Simulation summary

With PBEsol, we obtain for rhombohedral In4NP3 (space group R3m, no. 160) (under biaxial strain of +2% in the (0001) plane) a calculated energy gap of 0.0 eV.

Calculations on trigonal Pt2S5SeZr (space group P3m1, no. 156) with r2SCAN+D3(BJ) yield a lowest optical phonon frequency at Γ (imaginary shown as negative) of 27.68 1/cm.

Calculations on rhombohedral AlN5Sc2Y2 (space group R3m, no. 160) with HSE06 yield a formation energy from the elements of -1.7 eV per atom.

With HSE06, we obtain for orthorhombic PtTa (space group Cmcm, no. 63) a bulk modulus B of 256 GPa.